We ran r2SCAN+SOC on Al3TaTi2 (010) in Cmmm, no. 65 (film 11.9 angstroms in thickness) and found that its DOS within ~0.2 eV of EF is 0.678 states/eV per atom.